Computed values

Task: estimate the HSE06 result for the (010) surface plane of orthorhombic Cu2 Ga1 Ni3 (Cmmm) (10.9 Å thick layer).
Answer: WF 4.66 eV

Q: What does HISS give for the (100) surface plane of tetragonal Au2 Ca1 In2 (I4/mmm) (4.3 Å thick layer)?
A: The WF is 4.15 eV.

Task: estimate the r2SCAN result for a (001) film of In2 Pd1 Zr1 (~10 Å thick, indexed on the ordered crystal's axes, outermost In replaced by Tl).
Answer: WF 4.13 eV

Q: What does LDA give for the (10$\bar{1}$0) surface plane of trigonal Al1 Hf2 Mg1 Ni4 (P$\bar{3}$m1) (10.7 Å thick layer)?
A: The WF is 3.71 eV.